formula & system & theory & remark & As 3d5/2 binding energy (referenced to the vacuum level of the adsorbate-free surface, calibrated to one measured line) [eV] \\
\hline
bare, unpassivated (110) InAs & surface As atom (bonded to H and 3 In; 0.4 Å below the adsorbate-free surface's top heavy atom) beside the adsorbed product of the step H2 → H* + H* (H2 dissociates at a bond to H), surface coverage 0.64 nm⁻² & r2SCAN ΔSCF on r2SCAN+rVV10 geometries & its lab check passed, but had no case like this; its calibration, in a metal, may not carry over; the product may have lower forms & 46.01 \\
bare, unpassivated (110) In$_{0.5}$Ga$_{0.5}$As & surface As atom (bonded to 2 Ga and In, and to C of the adsorbate; 0.4 Å below the adsorbate-free surface's top heavy atom) beside intact adsorbed hexafluoroacetylacetone (enol), surface coverage 0.69 nm⁻² & HSE06 ΔSCF on r2SCAN+rVV10 geometries & its lab check passed, but had no case like this; the alloy is an ordered stand-in; its calibration, in a metal, may not carry over & 46.30 \\